First-principles data

crystal	space group	case	method	remark	result
YInSe3	P3m1	at 600 K	r²SCAN+rVV10	-	lattice thermal conductivity (a) 3.6 W/(m K); lattice thermal conductivity (b) 3.6 W/(m K); lattice thermal conductivity (c) 0.64 W/(m K)
Mg₂ZnMnO₄	I4̄2m	at 300 kelvin	r²SCAN+U	-	lattice thermal conductivity 38 W/(m K); isotopically pure lattice thermal conductivity 40 W/(m K); lattice thermal conductivity in 100 nm grains 20 W/(m K); lattice thermal diffusivity 14 mm²/s; isochoric heat capacity 2.61 MJ/(m³ K); heat capacity weighted anharmonic linewidth percent of frequency 0.78
K₂ZrGe₂O₇	C2/c	at 600 kelvin	DFT-r2SCAN	-	lattice thermal conductivity 1.4 W/(m K); isotopically pure lattice thermal conductivity 1.4 W/(m K); lattice thermal conductivity in 100 nm grains 1.4 W/(m K); lattice thermal diffusivity 0.54 mm²/s; isochoric heat capacity 2.64 MJ/(m³ K); heat capacity weighted anharmonic linewidth percent of frequency 7.0
CaMg2SbAs	P3m1	at 300 K	r²SCAN+rVV10	-	lattice thermal conductivity (a) 4.7 W/(m K); lattice thermal conductivity (b) 4.7 W/(m K); lattice thermal conductivity (c) 4.1 W/(m K)
In₂SbAs	P4̄m2	at 300 kelvin	r²SCAN+rVV10	-	lattice thermal conductivity (a) 13 W/(m K); lattice thermal conductivity (b) 13 W/(m K); lattice thermal conductivity (c) 12 W/(m K)
MgTa₂O₆	Pmn2₁	at 600 kelvin	DFT-r2SCAN	-	lattice thermal conductivity (a) 3.6 W/(m K); lattice thermal conductivity (b) 2.6 W/(m K); lattice thermal conductivity (c) 2.5 W/(m K)
Mg3BiSb	P21/m	at 300 K	r²SCAN+rVV10	-	lattice thermal conductivity (a) 1.6 W/(m K); lattice thermal conductivity (b) 3.4 W/(m K); lattice thermal conductivity (c) 2.0 W/(m K)
A-type Pr₂O₃	P3̄m1	at 300 kelvin	DFT-r2SCAN	-	lattice thermal conductivity 5.2 W/(m K); isotopically pure lattice thermal conductivity 5.2 W/(m K); lattice thermal conductivity in 100 nm grains 3.8 W/(m K); lattice thermal diffusivity 2.4 mm²/s; isochoric heat capacity 2.18 MJ/(m³ K); heat capacity weighted anharmonic linewidth percent of frequency 3.1
BaCr₂O₄	Pmmn	at 600 kelvin	r²SCAN+U	-	lattice thermal conductivity 7.4 W/(m K); isotopically pure lattice thermal conductivity 7.5 W/(m K); lattice thermal conductivity in 100 nm grains 6.3 W/(m K); lattice thermal diffusivity 2.6 mm²/s; isochoric heat capacity 2.86 MJ/(m³ K); heat capacity weighted anharmonic linewidth percent of frequency 1.8
scheelite HfGeO₄	-	at 300 kelvin	DFT-r2SCAN	-	lattice thermal conductivity (a) 14 W/(m K); lattice thermal conductivity (b) 14 W/(m K); lattice thermal conductivity (c) 9.7 W/(m K)
K₂LaBiTe₄	P2/m	at 300 kelvin	r²SCAN+rVV10	-	lattice thermal conductivity 1.4 W/(m K); isotopically pure lattice thermal conductivity 1.4 W/(m K); lattice thermal conductivity in 100 nm grains 1.2 W/(m K); lattice thermal diffusivity 1.3 mm²/s; isochoric heat capacity 1.09 MJ/(m³ K); heat capacity weighted anharmonic linewidth percent of frequency 2.7
YMgAlS₄	Imma	at 300 kelvin	DFT-r2SCAN	-	lattice thermal conductivity 6.6 W/(m K); isotopically pure lattice thermal conductivity 6.6 W/(m K); lattice thermal conductivity in 100 nm grains 3.5 W/(m K); lattice thermal diffusivity 3.8 mm²/s; isochoric heat capacity 1.72 MJ/(m³ K); heat capacity weighted anharmonic linewidth percent of frequency 1.8
AgGa₅Se₄S₄	P4̄2m	at 300 kelvin	DFT-r2SCAN	-	lattice thermal conductivity 2.9 W/(m K); isotopically pure lattice thermal conductivity 2.9 W/(m K); lattice thermal conductivity in 100 nm grains 1.9 W/(m K); lattice thermal diffusivity 1.8 mm²/s; isochoric heat capacity 1.62 MJ/(m³ K); heat capacity weighted anharmonic linewidth percent of frequency 1.6
InP₂S₆	R3	at 300 kelvin	r²SCAN+rVV10	metallic, and in good metals electrons carry most of the heat; the lattice part leaves out scattering by electrons, so may be too high	lattice thermal conductivity 2.4 W/(m K); isotopically pure lattice thermal conductivity 2.5 W/(m K); lattice thermal conductivity in 100 nm grains 1.6 W/(m K); lattice thermal diffusivity 1.5 mm²/s; isochoric heat capacity 1.58 MJ/(m³ K); heat capacity weighted anharmonic linewidth percent of frequency 2.3
Mg₂Ga₂S₅	P3̄m1	at 600 kelvin	r²SCAN+rVV10	-	lattice thermal conductivity 4.6 W/(m K); isotopically pure lattice thermal conductivity 4.6 W/(m K); lattice thermal conductivity in 100 nm grains 3.6 W/(m K); lattice thermal diffusivity 2.3 mm²/s; isochoric heat capacity 2.01 MJ/(m³ K); heat capacity weighted anharmonic linewidth percent of frequency 3.2
Be2SeS	I-42d	at 300 K	DFT-r2SCAN	-	lattice thermal conductivity 55 W/(m K); isotopically pure lattice thermal conductivity 67 W/(m K); lattice thermal conductivity in 100 nm grains 17 W/(m K); lattice thermal diffusivity 28 mm²/s; isochoric heat capacity 2.00 MJ/(m³ K); heat capacity weighted anharmonic linewidth percent of frequency 0.30
SrZn₂Ti₂O₇	Imm2	at 600 kelvin	DFT-r2SCAN	-	lattice thermal conductivity 3.0 W/(m K); isotopically pure lattice thermal conductivity 3.0 W/(m K); lattice thermal conductivity in 100 nm grains 2.6 W/(m K); lattice thermal diffusivity 0.95 mm²/s; isochoric heat capacity 3.17 MJ/(m³ K); heat capacity weighted anharmonic linewidth percent of frequency 6.7
α-FeP4	P21/c	at 300 K	DFT-r2SCAN	-	lattice thermal conductivity 34 W/(m K); isotopically pure lattice thermal conductivity 35 W/(m K); lattice thermal conductivity in 100 nm grains 17 W/(m K); lattice thermal diffusivity 15 mm²/s; isochoric heat capacity 2.30 MJ/(m³ K); heat capacity weighted anharmonic linewidth percent of frequency 0.20
ZrNF	P2₁/c	at 300 kelvin	DFT-r2SCAN	-	lattice thermal conductivity 7.1 W/(m K); isotopically pure lattice thermal conductivity 7.1 W/(m K); lattice thermal conductivity in 100 nm grains 5.8 W/(m K); lattice thermal diffusivity 2.8 mm²/s; isochoric heat capacity 2.54 MJ/(m³ K); heat capacity weighted anharmonic linewidth percent of frequency 2.2
PbFCl-type LaSF	-	at 300 kelvin	DFT-r2SCAN	-	lattice thermal conductivity (a) 4.8 W/(m K); lattice thermal conductivity (b) 4.8 W/(m K); lattice thermal conductivity (c) 4.5 W/(m K)
BaZnO₂	Cmcm	at 300 kelvin	DFT-r2SCAN	-	lattice thermal conductivity (a) 6.1 W/(m K); lattice thermal conductivity (b) 3.9 W/(m K); lattice thermal conductivity (c) 4.8 W/(m K)
CrTiAsO₆	P3̄1c	at 300 kelvin	r²SCAN+U	-	lattice thermal conductivity (a) 15 W/(m K); lattice thermal conductivity (b) 15 W/(m K); lattice thermal conductivity (c) 14 W/(m K)
CdAs₂O₆	P3̄1m	at 300 kelvin	DFT-r2SCAN	-	lattice thermal conductivity 12 W/(m K); isotopically pure lattice thermal conductivity 12 W/(m K); lattice thermal conductivity in 100 nm grains 8.6 W/(m K); lattice thermal diffusivity 4.6 mm²/s; isochoric heat capacity 2.60 MJ/(m³ K); heat capacity weighted anharmonic linewidth percent of frequency 0.91